First-principles data

Formula	Space group	Method	Result
Sc4InC2S	P-6m2	DFT-r2SCAN	mean Sc Bader volume 10.5 Å^3; mean In Bader volume 34.7 Å^3; mean C Bader volume 18.2 Å^3; mean S Bader volume 23.1 Å^3
C$_8$H$_{12}$Cl$_2$N$_4$Zn	No. 2	r2SCAN+rVV10	mean Zn Bader volume 11.0 Å^3; mean C Bader volume 8.8 Å^3; mean N Bader volume 13.8 Å^3; mean H Bader volume 5.7 Å^3; mean Cl Bader volume 33.1 Å^3
CePO$_4$Cl	No. 12	DFT-r2SCAN	mean Ce Bader volume 15.6 Å^3; mean P Bader volume 2.8 Å^3; mean O Bader volume 15.0 Å^3; mean Cl Bader volume 27.4 Å^3
Y$_2$OCl$_2$	No. 12	r2SCAN+rVV10	mean Y Bader volume 20.1 Å^3; mean O Bader volume 13.8 Å^3; mean Cl Bader volume 30.9 Å^3
Sn$_2$ZnPt$_2$NiLa$_3$	No. 38	DFT-r2SCAN	mean La Bader volume 21.4 Å^3; mean Ni Bader volume 17.2 Å^3; mean Pt Bader volume 27.3 Å^3; mean Zn Bader volume 18.4 Å^3; mean Sn Bader volume 24.8 Å^3
Bi$_2$Ag$_5$O$_6$	No. 162	DFT-r2SCAN	mean Ag Bader volume 19.3 Å^3; mean Bi Bader volume 16.4 Å^3; mean O Bader volume 12.9 Å^3
CaSr$_2$Ba$_2$	No. 71	DFT-r2SCAN	mean Ba Bader volume 54.9 Å^3; mean Sr Bader volume 56.4 Å^3; mean Ca Bader volume 61.5 Å^3
ScPtZn4	Pmma	DFT-r2SCAN	mean Sc Bader volume 12.2 Å^3; mean Pt Bader volume 22.3 Å^3; mean Zn Bader volume 16.0 Å^3
LiKO	No. 64	DFT-r2SCAN	mean K Bader volume 19.6 Å^3; mean Li Bader volume 3.2 Å^3; mean O Bader volume 20.9 Å^3
Ni$_9$NbAs$_2$	No. 123	DFT-r2SCAN	mean Nb Bader volume 11.9 Å^3; mean Ni Bader volume 10.9 Å^3; mean As Bader volume 14.5 Å^3
Pt$_3$Nb$_2$S$_8$	No. 55	DFT-r2SCAN	mean Pt Bader volume 18.3 Å^3; mean Nb Bader volume 11.7 Å^3; mean S Bader volume 23.6 Å^3
SrNiRhSi2	I-4m2	DFT-r2SCAN	mean Sr Bader volume 17.0 Å^3; mean Ni Bader volume 14.6 Å^3; mean Rh Bader volume 20.7 Å^3; mean Si Bader volume 17.1 Å^3
ZnPd$_2$	No. 139	DFT-r2SCAN	mean Pd Bader volume 16.0 Å^3; mean Zn Bader volume 10.7 Å^3
BiPd$_7$P$_2$	No. 139	DFT-r2SCAN	mean Pd Bader volume 16.5 Å^3; mean Bi Bader volume 19.6 Å^3; mean P Bader volume 13.0 Å^3
AlBaSi$_5$O$_2$N$_7$	No. 1	DFT-r2SCAN	mean Ba Bader volume 26.8 Å^3; mean Al Bader volume 3.6 Å^3; mean Si Bader volume 3.1 Å^3; mean O Bader volume 15.8 Å^3; mean N Bader volume 16.9 Å^3
Be$_{13}$Mg	No. 226	DFT-r2SCAN	mean Mg Bader volume 6.0 Å^3; mean Be Bader volume 9.4 Å^3
FeCoNiZn	F-43m	DFT-r2SCAN	mean Fe Bader volume 10.9 Å^3; mean Co Bader volume 11.8 Å^3; mean Ni Bader volume 12.2 Å^3; mean Zn Bader volume 11.0 Å^3
NiFeZrSc	No. 99	DFT-r2SCAN	mean Sc Bader volume 11.1 Å^3; mean Zr Bader volume 14.3 Å^3; mean Fe Bader volume 19.1 Å^3; mean Ni Bader volume 19.6 Å^3
Al$_2$Ba$_3$Si$_3$	No. 63	DFT-r2SCAN	mean Ba Bader volume 29.8 Å^3; mean Al Bader volume 12.6 Å^3; mean Si Bader volume 37.2 Å^3
Pt$_3$NiSc$_2$Si$_4$	No. 115	DFT-r2SCAN	mean Sc Bader volume 11.1 Å^3; mean Ni Bader volume 12.8 Å^3; mean Pt Bader volume 24.8 Å^3; mean Si Bader volume 11.7 Å^3
K$_3$CsTe$_2$	No. 26	r2SCAN+rVV10	mean Cs Bader volume 42.6 Å^3; mean K Bader volume 25.3 Å^3; mean Te Bader volume 68.3 Å^3
Nb$_2$Ti$_2$Zr	No. 13	DFT-r2SCAN	mean Zr Bader volume 18.3 Å^3; mean Ti Bader volume 14.1 Å^3; mean Nb Bader volume 23.5 Å^3
OsAg$_2$TlCl$_8$	No. 2	r2SCAN+rVV10	mean Tl Bader volume 30.0 Å^3; mean Ag Bader volume 19.5 Å^3; mean Os Bader volume 13.0 Å^3; mean Cl Bader volume 26.0 Å^3
CuSrBaGe	No. 160	r2SCAN+rVV10	mean Ba Bader volume 41.7 Å^3; mean Sr Bader volume 43.4 Å^3; mean Cu Bader volume 21.6 Å^3; mean Ge Bader volume 31.8 Å^3
Nb$_3$Y$_2$Ge$_4$	No. 62	DFT-r2SCAN	mean Y Bader volume 15.2 Å^3; mean Nb Bader volume 16.8 Å^3; mean Ge Bader volume 22.3 Å^3
TlIO$_3$	No. 160	DFT-r2SCAN	mean Tl Bader volume 29.2 Å^3; mean I Bader volume 15.5 Å^3; mean O Bader volume 16.0 Å^3
Zn$_7$PdSr$_2$	No. 115	DFT-r2SCAN	mean Sr Bader volume 19.2 Å^3; mean Pd Bader volume 23.5 Å^3; mean Zn Bader volume 19.6 Å^3
La2IrAu	P21/m	DFT-r2SCAN	mean La Bader volume 22.5 Å^3; mean Ir Bader volume 29.5 Å^3; mean Au Bader volume 29.8 Å^3
RuFe$_2$Ba$_3$O$_9$	No. 164	r2SCAN+U	mean Ba Bader volume 20.7 Å^3; mean Fe Bader volume 7.7 Å^3; mean Ru Bader volume 9.3 Å^3; mean O Bader volume 12.1 Å^3
IrMgCaGe$_2$	No. 119	DFT-r2SCAN	mean Ca Bader volume 13.8 Å^3; mean Mg Bader volume 5.5 Å^3; mean Ir Bader volume 27.5 Å^3; mean Ge Bader volume 23.9 Å^3
C$_6$H$_{11}$NO$_3$S	No. 5	r2SCAN+rVV10	mean C Bader volume 7.3 Å^3; mean H Bader volume 5.8 Å^3; mean O Bader volume 15.9 Å^3; mean N Bader volume 13.8 Å^3; mean S Bader volume 28.8 Å^3
Co$_2$NiLiF$_8$	No. 65	r2SCAN+U	mean Li Bader volume 3.0 Å^3; mean Ni Bader volume 8.7 Å^3; mean Co Bader volume 8.1 Å^3; mean F Bader volume 12.9 Å^3